Computed values

LDA gives VMoPt14 (space group P4/mmm) an average DOS within approximately ±0.4 eV of the Fermi level of 1.047 states/eV per atom, a spin polarization P close to the Fermi level of 4.56 % and a largest on-site spin moment of 0.381 μB.
r²SCAN+rVV10 predicts that Y6S3Te5Se (space group Cm) has a directionally averaged hole effective mass (harmonic mean) of 0.601 mₑ.
PBEsol gives the (001) surface of Ca2RhF8 (space group C2/m) (film 12.7 angstroms in thickness) a WF of 6.13 eV.
r²SCAN predicts that Ti substituting for Zr (11-fold site) in Hf2Zr7 (space group P-62m) (1 in 21) has an average DOS within approximately ±0.4 eV of the Fermi level of 1.049 states/eV per atom.